DFT results

r2SCAN predicts that AlWO4 in Cmmm has an energy of formation of -2.7 eV per atom.
LDA predicts that B2 RuZr in No. 221 (remark: without LO-TO splitting) has a top optical phonon of 192 cm⁻¹.